1. NaGeAs in P63mc: r2SCAN meta-GGA formation enthalpy -0.4 eV atom⁻¹
2. CuGaSn in F-43m: r2SCAN meta-GGA calculated bandgap 0.0 eV
3. AgZnAsO4 in I-4, -0.75% biaxial strain in the (001) plane: r2SCAN meta-GGA a-axis length 5.010 Å, cell length c 8.127 Å, calculated density 5.083 g/cc, average nearest-neighbour interatomic distance 1.826 Å, ε⊥ (normal to the (001) plane) 1.489 %
4. CsClF6 in R-3, -0.8% biaxial strain in the (0001) plane: TASK calculated minimum direct band gap 3.979 eV